Calculations on a surface O atom (bonded to H and Si; donating an H bond to O; 2.5 Å below the adsorbate-free surface's top heavy atom) beside reacted CF3COOH (split into C2F3O2 (on Si) and H (on O)) on amorphous SiO2 after drying, with 1.4 free OH/nm² and exposed, strained Si centers (adsorbate coverage of 0.69 per nm²) with r²SCAN on r²SCAN+rVV10 geometries (remark: one small patch, and a learned potential made the glass; the surface is metastable, as it has a lower form; other products may be lower) yield a Bader charge on O in the ground state of -1.49 e and a Bader charge of O with the core hole (hole charge included) of -1.04 e.